Simulation summary

DFT-PBEsol run on rhombohedral Hg5SeTe4 (R3m, #160) finished: elastic stiffness constant C44 = 12.07 GPa, ν_VRH = 0.356, longitudinal sound speed in the polycrystalline material = 2.789 km s⁻¹, polycrystalline shear wave velocity = 1.320 km s⁻¹, elastic Debye temperature θ_D = 137.4 K
PBEsol0 run on rhombohedral MgPb4SSe4 (R3m, #160) finished: theoretical energy gap = 1.74 eV
PET-OMat-S (machine-learned potential) run on tetragonal Mn2AlSi (I4mm, #107) finished: incompressibility = 156 GPa
DFT-HSE06 run on tetragonal RaBe2P2 (I4/mmm, #139) finished: a-axis lattice constant = 3.779 Å, c lattice constant = 13.05 Å, calculated density = 5.452 g/cm³, average nearest-neighbor distance = 2.473 Å, average nearest-neighbor distance around P (CN = 4) = 2.251 Å
DFT-r2SCAN run on tetragonal Hf3Co (P4/mmm, #123) finished: lowest optical-branch frequency at the BZ center (negative for an imaginary mode) = 72.09 cm⁻¹
DFT-PBEsol run on Sc4La3GaO12 (P-1) finished: hole effective mass (harmonic mean over directions) = 1.598 m_0, G_Hill = 48.15 GPa, Hill-averaged Young's modulus = 129.3 GPa, ν_VRH = 0.342, longitudinal sound speed in the polycrystalline material = 6.171 km s⁻¹
DFT-HSE06 run on cubic CsRbTe (F-43m, #216) finished: ΔH_f = -1.12 eV per atom
DFT-r2SCAN run on FeSi-type ruthenium monosilicide, (111) plane strained biaxially by -3% finished: a-axis lattice constant = 4.648 Å, calculated density = 8.559 g/cm³, average nearest-neighbor distance = 2.361 Å, minimum first-shell distance around Si = 2.349 Å, first-shell Si bond distance (max.) = 2.971 Å, perpendicular strain ε_⊥ along the (111) normal = 2.048 % [measured: unstrained RuSi (FeSi type, P213): a = 4.703 Å; unstrained RuSi (cubic, T^4, P213): density 8.3 g/cm³]